First-principles data

Within r2SCAN meta-GGA, BrCl₃CsH₂Rb (space group C2) is found to have a volume per atom of 30 Å³ per atom.
HfN₂OZr (space group I4mm) was studied in HSE06 hybrid DFT, where its volume per atom equals 17 Å³ per atom.
F₇InSc₂ (space group Cmmm) was studied in r2SCAN meta-GGA, where its volume per atom equals 14 Å³ per atom.
FeCo3Ni3 (space group I4mm) was studied in r2SCAN meta-GGA, where its volume per atom equals 11 Å³ per atom.
F₈Ge₂Zr (space group C2/m) was studied in rev-vdW-DF2, where its volume per atom equals 16 Å³ per atom.
InO₁₄Sc₃Si₄ (space group R3̄m) was studied in DFT (PBEsol), where its volume per atom equals 9 Å³ per atom.
Within r2SCAN meta-GGA, AsBiSb₂Sn₂Zn₂ (space group P1) is found to have a volume per atom of 31 Å³ per atom.
Mg7In2Ga2 (space group C2/m) was studied in DFT (PBEsol), where its volume per atom equals 22 Å³ per atom.
Within WC, Ti₅W (space group Cmmm) is found to have a volume per atom of 16 Å³ per atom.
Mg₂SrY (space group P4/mmm) was studied in DFT (PBEsol), where its volume per atom equals 31 Å³ per atom.
TiWCu (space group P4/nmm) was studied in AM05, where its volume per atom equals 14 Å³ per atom.
AlPd₃Pt₄ (space group Fmmm) was studied in SevenNet-l3i5 (machine-learned potential), where its volume per atom equals 15 Å³ per atom.
NbPd₁₂Sb₂Zr (space group I4/mmm) was studied in PET-MAD-S 1.6 (machine-learned potential), where its volume per atom equals 16 Å³ per atom.
Within DFT (PBEsol), As₂In₃P (space group Cmc2₁) is found to have a volume per atom of 27 Å³ per atom.
InGaSe2Te2 (space group P1) was studied in DFT (PBEsol), where its volume per atom equals 28 Å³ per atom.
Within HSE06 hybrid DFT, Co₂PdY₄ (space group C2/m) is found to have a volume per atom of 22 Å³ per atom.
MoNb₅Ti₂ (space group I4/mmm) was studied in r²SCAN+D3(BJ)-ATM, where its volume per atom equals 17 Å³ per atom.
Within DFT (PBEsol), MgRhZr (space group P4/nmm) is found to have a volume per atom of 18 Å³ per atom.
TaW3Mo2 (space group P4/mmm) was studied in MACE-MPA-0 (machine-learned potential), where its volume per atom equals 16 Å³ per atom.
Within r²SCAN+D3(BJ)-ATM, Au₄In₃Sb (space group Pmm2) is found to have a volume per atom of 21 Å³ per atom.
Au₂Mg₄Ni (space group R3̄m) was studied in PET-OMat-S (machine-learned potential), where its volume per atom equals 18 Å³ per atom.
ordered MnRu₂Sb₀.₅As₀.₅ (space group P4/mmm) was studied in DFT (PBEsol), where its volume per atom equals 14 Å³ per atom.
Within PET-OMat-S (machine-learned potential), AlGaMgS₃Se (space group P1) is found to have a volume per atom of 24 Å³ per atom.
Within DFT-LDA, ordered Cd₀.₂₅Zn₀.₅Hg₀.₂₅S₀.₂₅Te₀.₇₅ (space group Amm2) is found to have a volume per atom of 28 Å³ per atom.
Within DFT (PBEsol), Br₂Cl₂Li₂Mn (space group Pmm2) is found to have a volume per atom of 21 Å³ per atom.
BaSr3Sb2O (space group I4mm) was studied in DFT (PBEsol), where its volume per atom equals 31 Å³ per atom.
Within r²SCAN+D3(BJ), Si₆TaTi₂ (space group C222) is found to have a volume per atom of 14 Å³ per atom.
Within HSE06 hybrid DFT, Al₂Co₃Hf₃InIr₃ (space group Imm2) is found to have a volume per atom of 15 Å³ per atom.
CSi₃ (space group Cmme) was studied in r2SCAN meta-GGA, where its volume per atom equals 16 Å³ per atom.
AuCu2SiS4 (space group I-42m) was studied in DFT (PBEsol), where its volume per atom equals 18 Å³ per atom.
ordered In₀.₅Al₀.₂₅Ga₀.₂₅S (space group C2) was studied in AM05, where its volume per atom equals 25 Å³ per atom.
barium germanate (space group P2₁2₁2₁) was studied in DFT (PBEsol), where its volume per atom equals 17 Å³ per atom.